First-principles data

monoclinic (P21/c) Hf0.5Zr0.5O2 with Ge on 6.25% of the cation sites and uncompensated vacancies on 3.12% of the O sites, stress-free, one quasi-random Hf15Zr15Ge2O62 cell
functional: r2SCAN+rVV10
remark: not checked against measurements
total energy difference with respect to the polar Pca2_1 polymorph: -16.7 meV per formula unit

thermal ALD of TiAl on Al-terminated γ-TiAl(110) from Ti(C6H6)2, then AlH3(N(CH3)3), doses: 10 Pa for 2 s then 100 Pa for 10 s, with 5 s purges
functional: a mean-field microkinetic model on r2SCAN+rVV10//rev-vdW-DF2 (worse than guessing on published processes)
remark: this model missed its lab check; the model has no sink for the precursor's carbon, so any that stays limits growth; some by-products' volatility is assumed; saturation is unsure, as dense layers rebuild the surface; the slab's lower magnetic state isn't used; no growth of TiAl; that may be false, as this functional puts deposition too far uphill; the co-reactant alone keeps depositing its own metal; the lack of growth may be false, as a ligand can't leave in the model
net per-cycle Al growth at 200 °C: 0.86 atoms/nm²
net per-cycle Ti growth at 200 °C: 0.00 atoms/nm²

4H-carborundum, point defect F_{i}, with the pure elements as reservoirs
functional: r2SCAN with HSE06 band edges
remark: a lower state may be missing; not checked against measurements
defect formation energy at mid-gap: 1.10 eV
equilibrium charge state for a mid-gap Fermi level: -1 e

monoclinic gallium sesquioxide, point defect Ta_{Ga}, octahedral Ga site, charge +2, no free-carrier scattering, averaged over directions
functional: r2SCAN + T-matrix and Boltzmann transport
remark: this method missed its lab check on dopants that give free carriers; the defect's scattering is probably a little low
defect concentration n_d that lowers κ_L by 10% at 300 K: 2.3e+19 per cm³
defect concentration n_d that lowers κ_L by 50% at 300 K: 4.4e+20 per cm³